Computed values

4H-SiC (space group P6₃mc) in which N replaces 2.78% of the C atoms (1.3×10²¹ cm⁻³), periodic array of neutral dopants, site beside 4 Si (hexagonal), at the undoped r2SCAN lattice, site symmetry 3m, no spin-orbit coupling
functional: LAK on r2SCAN geometries
remark: not checked against measurements; another form is close in energy, and other methods may prefer it
electron Fermi energy (E_F − E_c) with the donors replaced by host atoms and their electrons compensated by jellium: 0.372 eV

InGaZnO4 in P2/m, #10, W at the Ga position, Ga and Zn ordered in rows, charge +3, atom: Zn with 4 O at 1.91 to 2.10 Å, 3.4 Å from the defect
functional: DFT-r2SCAN
Zn Bader charge q (ground state): 1.32 e
Bader charge difference Δq of Zn (defective minus pristine crystal): -0.01 e

gas-phase ion-pair formation e⁻ + TiCpF → TiF⁺ + Cp⁻ + e⁻
functional: ωB97M-V//ωB97X-D3(BJ)
remark: not checked against measurements; unsure, as CCSD(T) disagrees
thermochemical threshold at 0 K: 9.44 eV

N on O's site in amorphous In-Ga-Zn oxide (In:Ga:Zn = 4:1:1), at an O site originally bonded to In at 2.14 Å, In at 2.18 Å, In at 2.24 Å, In at 2.40 Å
functional: DFT-r2SCAN
remark: a learned potential made the glass; not checked against measurements, and a related check on crystals missed; a single hole may be bound too weakly; one site in one model
effective electron correlation energy (U): 0.37 eV

amorphous In-Ga-Zn oxide (In:Ga:Zn = 2:2:1), O atom (bonded to 2 Ga and 1 Zn at 1.80 to 1.92 Å), defect-free, quenched sample 7
functional: DFT-r2SCAN
remark: such values missed their lab check; a learned potential made the glass
¹⁷O quadrupole coupling constant (C_Q): 4.96 MHz
EFG asymmetry parameter η: 0.61

CuAl2 in I4/mcm, #140, off-center B on the Al site
functional: DFT-r2SCAN
remark: not checked against measurements
formation energy above that of the most favorable B site, at the Cu-rich extreme where the formation energy of a native defect falls to zero: 0.45 eV
formation energy above that of the most favorable B site, at the Al-rich extreme where the formation energy of a native defect falls to zero: 1.10 eV
relative formation energy of B (most stable site = 0) at chemical potentials midway between the two limits: 0.67 eV

amorphous Al2O3 with 7.2×10¹⁴ OH/cm², octylphosphonic acid adsorbed, 2.22 nm² cell, gas at 10 Pa
functional: transition-state theory on ωB97M-V//r2SCAN+rVV10
remark: not checked against measurements; includes a surface proton's move; one patch of a glass that a learned potential made; the slab has a lower form
log₁₀ of the equilibrium fractional surface coverage of the undissociated molecule at 250 °C, reactions excluded: 0.0

Ti in place of one Si atom 1.9 Å below the Si-terminated TaSi2(10-12) surface
functional: RPBE on rescaled rev-vdW-DF2 geometries
remark: the same calculation in rev-vdW-DF2 missed its lab check on pure metals
substitution energy E_sub (Ti on the Si site, elemental solid reference states): 1.02 eV
segregation energy ΔE_seg referenced to a like site 4.2 Å beneath the surface (negative values favour this site): 0.07 eV

loss of one N atom from adsorbed CH3N to the surface, forming CH3* and N*, on Si-terminated TiSi2 (C54) (111)
functional: r2SCAN+rVV10//rev-vdW-DF2
remark: not checked against measurements
reaction energy relative to isolated adsorbed species, without coadsorbate interactions: -0.46 eV

gallium zinc oxide (amorphous, 1 Ga per 2 Zn), Ga atom (bonded to 4 O at 1.81 to 1.94 Å), defect-free, quenched sample 1
functional: DFT-r2SCAN
remark: such values missed their lab check; a learned potential made the glass
C_Q(⁷¹Ga): -19.2 MHz
EFG asymmetry parameter η: 0.85

CH3OH* + F* -> CH3O* + HF* on Mo (110)
functional: rev-vdW-DF2
remark: not checked against measurements
reaction energy relative to isolated adsorbed species, without coadsorbate interactions: 0.11 eV

CHCHCHCCH* → CHCHCCH* + CH* on Si-terminated IrSi(011) (b < a < c)
functional: r2SCAN+rVV10//rev-vdW-DF2
remark: not checked against measurements
reaction energy relative to isolated adsorbed species, without coadsorbate interactions: 0.64 eV

W2N in I41/amd, randomly placed Al atoms on W sites, 3.1 per 100 lattice sites, or 5% of the W sites
functional: r2SCAN on PBEsol geometries
approximate W share of the projected DOS at the Fermi level: 92 %
approximate N share of the projected DOS at the Fermi level: 7 %
approximate Al share of the projected DOS at the Fermi level: 0.0 %

bare TiN(100), reaction Ru(tmm)(CO)3 → Ru(tmm)(CO)2* + CO* (Ru(tmm)(CO)3 = tricarbonyl(trimethylenemethane)ruthenium) at a full inhibitor layer of thiophene (bound by thiophene → C4H3S* + ½ H2; 3.9 per nm²), 1.78 nm² cell
functional: r2SCAN+rVV10
remark: not checked against measurements; other bonds change too
adsorbed-product state energy with respect to the isolated reactants: 0.78 eV

CCHCHCHCCHO on the (211) surface of iridium
functional: rev-vdW-DF2
remark: this method missed its lab check
formation energy relative to CH4(g), H2O(g) and H2(g): 5.57 eV

interstitial H near SiO2 on Si-strained Si0.75Ge0.25(001), 1.9 Å into the amorphous SiO2 from interface 2, bonded to 1 O at charge +1, bonded to 1 Si at charge -1
functional: HISS
remark: one site in one model; shallow levels aren't counted; a lower state of another sort isn't counted; its depth differs with its charge
q(E_F = E_VBM), Si0.75Ge0.25: 1 e
stable charge state at the CBM of Si0.75Ge0.25: -1 e